PBEsol on HSE06 geometries predicts that Ca on Ga's site next to Mg on Ga's site in wurtzite GaN (space group P63mc) (charge 0, spin 1, about C1 symmetry, nucleus: Ga with 4 N at 1.93 to 1.94 Å, 1.93 Å from the atom with the most spin) (remark: the isotropic part lacks core polarization) has a gallium-69 contact hyperfine constant of -37.6 MHz and a dipolar hyperfine coupling T(⁶⁹Ga) (A∥ = A<sub>iso</sub> + 2T) of 1.19 MHz.

r²SCAN on HSE06 geometries gives osmium substituting for gallium in beta-Ga<sub>2</sub>O<sub>3</sub> (charge +2, spin 3/2, on the Ga site with 6 O at a mean 2.00 Å, about Cs symmetry, nucleus: Ga with 4 O at 1.81 to 1.93 Å, 3.47 Å from the atom with the most spin, mean of 2 alike) (remark: the isotropic part lacks core polarization; in a test radical the isotropic part was over 25% off the all-electron value) a gallium-69 contact hyperfine constant of 8.95 MHz and a dipolar hyperfine coupling T(⁶⁹Ga) (A∥ = A<sub>iso</sub> + 2T) of 0.99 MHz.